MoTa<sub>3</sub>C<sub>2</sub> (P3m1, trigonal), neutral Mo<sub>Ta</sub> center (site 1 of 3), supercell size: 24 atoms by r²SCAN => N(E) within ~0.4 eV of E<sub>F</sub> 0.357 states/eV per atom
YTaO4 (Pmn21), (100) surface, 8.9 Å film by GGA-PBEsol => ionization potential (IP) 5.19 eV
HfSc<sub>3</sub>C<sub>2</sub>Sb<sub>2</sub> (P3m1, trigonal), Zr<sub>Sc</sub> center (site 2 of 3), 1/12 substitution by GGA-PBEsol => ΔE<sub>sub</sub> -0.18 eV
ZnKP (P6<sub>3</sub>/mmc, hexagonal), (11-20) surface plane, 10.1 Å thick film by HSE => average nearest-neighbor distance 2.595 Å, film thickness (nucleus to nucleus) 8.894 Å, min. internuclear distance 2.200 Å
CoAl<sub>13</sub>Nb<sub>12</sub> (P2/m, monoclinic), far configuration by HSE (remark: doubtful: it includes the strain energy of another functional's geometry) => E(pair) − E(isolated defects) 0.252 eV
ordered NaBa<sub>0.5</sub>Sr<sub>0.5</sub>BO<sub>3</sub> (Cm, monoclinic) by GGA-PBEsol => G<sub>Hill</sub> 33.03 GPa, isotropic Young's modulus in the Voigt–Reuss–Hill (VRH) scheme 86.15 GPa, ΔH<sub>mix</sub> relative to NaBaBO<sub>3</sub> (C2/m) and NaSrBO<sub>3</sub> (C2/m) 4.878 meV per atom, isotropic Poisson ratio (VRH) 0.304, speed of sound (longitudinal, polycrystalline) 5.287 km s⁻¹, polycrystalline transverse sound velocity 2.805 km s⁻¹
B4PAs2Sb (R3m), (11-20) surface, 5.1 Å film by GGA-PBEsol => WF 5.40 eV
AgCo (P3m1, trigonal), (11-20) surface plane, 5.4 Å thick film by HSE12 (remark: doubtful: it includes the strain energy of another functional's geometry) => E<sub>surf</sub> 1.22 J/m2